Simulation summary

ZnO (P63mc) with Nb on 2.78% of the Zn sites (1.2×10²¹ cm⁻³), periodic array of neutral dopants, at the undoped r2SCAN lattice, site symmetry m, no spin-orbit coupling / LAK on r2SCAN geometries (remark: the same calculation in HSE06 missed its lab check; another form is close in energy, and other methods may prefer it) / c-axis optical effective mass of the undoped host at the same electron density in the rigid-band approximation: 0.458 mₑ / optical effective mass perpendicular to the c axis (undoped host, rigid bands, same electron concentration): 0.475 mₑ
P63mc phase of ZnO incorporating 1.2×10²¹ Y atoms per cm³ in place of 2.78% of its Zn atoms, periodic array of neutral dopants, at the undoped r2SCAN lattice, no spin-orbit coupling / r2SCAN meta-GGA (remark: the same calculation in HSE06 missed its lab check) / c-axis optical effective mass of the undoped host at the same electron density in the rigid-band approximation: 0.457 mₑ / optical effective mass perpendicular to the c axis (undoped host, rigid bands, same electron concentration): 0.477 mₑ
P-4m2 Si3Ge with 7.5×10²⁰ Bi atoms/cm³ occupying 2.08% of the Si positions, ordered alloy, periodic array of neutral dopants, site beside 2 Si and 2 Ge, at the undoped r2SCAN lattice, site symmetry mm2, no spin-orbit coupling / LAK on r2SCAN geometries (remark: the same calculation in HSE06 missed its lab check; another form is close in energy, and other methods may prefer it) / c-axis optical effective mass of the undoped host at the same electron density in the rigid-band approximation: 0.439 mₑ / optical effective mass perpendicular to the c axis (undoped host, rigid bands, same electron concentration): 0.465 mₑ
SnO2 (tetragonal, P42/mnm) with 2.08% W occupancy of the Sn site (5.7×10²⁰ cm⁻³), periodic array of neutral dopants, at the undoped r2SCAN lattice, no spin-orbit coupling / r2SCAN meta-GGA (remark: the same calculation in HSE06 missed its lab check) / c-axis optical effective mass of the undoped host at the same electron density in the rigid-band approximation: 0.303 mₑ / optical effective mass perpendicular to the c axis (undoped host, rigid bands, same electron concentration): 0.369 mₑ
ZnO (space group P6_3mc) doped with 8.8×10²⁰ cm⁻³ of Ga replacing 2.08% of the Zn atoms, periodic array of neutral dopants, at the undoped r2SCAN lattice, no spin-orbit coupling / LAK on r2SCAN geometries (remark: the same calculation in HSE06 missed its lab check) / c-axis optical effective mass of the undoped host at the same electron density in the rigid-band approximation: 0.427 mₑ / optical effective mass perpendicular to the c axis (undoped host, rigid bands, same electron concentration): 0.443 mₑ
Si3Ge (P-4m2) with As on 2.08% of the Ge sites (2.5×10²⁰ cm⁻³), ordered alloy, periodic array of neutral dopants, at the undoped r2SCAN lattice, no spin-orbit coupling / TASK on r2SCAN geometries (remark: the same calculation in HSE06 missed its lab check) / c-axis optical effective mass of the undoped host at the same electron density in the rigid-band approximation: 0.321 mₑ / optical effective mass perpendicular to the c axis (undoped host, rigid bands, same electron concentration): 0.557 mₑ
2H-MoS2 (P63/mmc) with As on 6.25% of the S sites (2.3×10²¹ cm⁻³), bulk layered crystal, periodic array of neutral dopants, at the undoped r2SCAN+rVV10 lattice, no spin-orbit coupling / HSE06 on r2SCAN+rVV10 geometries (remark: this method missed its lab check) / c-axis optical mass m*_opt (undoped host, rigid bands, same hole concentration): 1.16 mₑ / optical mass m*_opt normal to c (undoped host, rigid bands, same hole concentration): 0.786 mₑ
SnO2 (tetragonal, P42/mnm) with 3.12% W occupancy of the Sn site (8.6×10²⁰ cm⁻³), periodic array of neutral dopants, at the undoped r2SCAN lattice, no spin-orbit coupling / TASK on r2SCAN geometries (remark: the same calculation in HSE06 missed its lab check; dopant states pin the Fermi level, so the carrier count is an estimate) / c-axis optical effective mass of the undoped host at the same electron density in the rigid-band approximation: 0.312 mₑ / optical effective mass perpendicular to the c axis (undoped host, rigid bands, same electron concentration): 0.377 mₑ